First-principles data

1. monoclinic Zn3SiGe2P6 (space group C2): MACE-MPA-0 (machine-learned potential) formation energy -0.24 eV/atom
2. tetragonal Rh2ScSi2(100) slab (space group I4/mmm), 3.9 Å thick: DFT-PBEsol calculated band gap 0.00 eV
3. rhombohedral AgRuCa2O6 (space group R3): AM05 largest spin moment on one atom 0.842 μB
4. trigonal Co3Ru2 (space group P3m1), Pd(Co) defect (site 4 of 6), with 16.7% palladium: BEEF-vdW density of states within about 0.4 eV of the Fermi level 1.040 states/eV per atom, spin polarisation near the Fermi level -25.70 %, net spin moment of the cell 7.818 μB, largest spin moment on one atom 1.801 μB
5. Rb2NaMnF6, (100) film, about 12 Å thick, with Cl for the outermost F: DFT-PBEsol largest spin moment on one atom 3.411 μB
6. LiPtSn (space group F-43m): DFT (r2SCAN) lattice constant a 6.160 Å, density 9.116 g/cm³, mean distance to the nearest neighbour 2.667 Å, mean distance from Li to its 4 nearest neighbours 2.667 Å
7. trigonal PbMg2F6(11-20) slab (space group P-31m), 10.6 Å thick: HSEsol electron affinity 2.07 eV
8. triclinic Ga2Rb2Se3S (space group P1): hybrid DFT (HSE06) volume 32.7 Å³/atom
9. Heusler ZrNi2Ga (space group Fm-3m), (110) surface, 6.4 Å film: rev-vdW-DF2 (remark: doubtful) density of states within about 0.2 eV of the Fermi level 0.568 states/eV per atom
10. orthorhombic PtNi3S4 (space group Fmmm): DFT (LDA) (remark: doubtful: it includes the strain energy of another functional's geometry) formation energy -0.44 eV/atom
11. rhombohedral Cd3Mg2S5(11-20) slab (space group R-3m), 7.5 Å thick: HISS calculated band gap 2.09 eV
12. cubic tungsten (space group Im-3m): DFT-PBEsol Poisson's ratio (Hill average) 0.292, longitudinal speed of sound in a polycrystal 5.232 km/s, transverse speed of sound in a polycrystal 2.835 km/s, elastic Debye temperature 376.3 K [experiment: Poisson's ratio = 0.28 (wire), longitudinal speed of sound = 5410 m/s (polycrystal, drawn), transverse speed of sound = 2.88 km/s, Debye temperature = 310 K (bcc, mean value)]
13. cubic AlCoVTi(110) slab (space group F-43m), 4.2 Å thick: PBEsol+DMFT largest lasting moment of a d shell in the paramagnet 2.841 μB, largest instantaneous moment of a d shell 3.160 μB
14. D022 tantalum trialuminide, Be(Al) defect (site 1 of 2), with 6.67% beryllium: hybrid DFT (HSE06) density of states within about 0.4 eV of the Fermi level 0.176 states/eV per atom
15. rhombohedral Ir6Nb7(10-11) slab (space group R-3m), 4.5 Å thick: hybrid DFT (HSE06) work function 4.05 eV
16. orthorhombic Ni5Co (space group Cmmm), Pd(Ni) defect (site 2 of 3), site fraction 1/30: DFT (r2SCAN) substitution energy 0.26 eV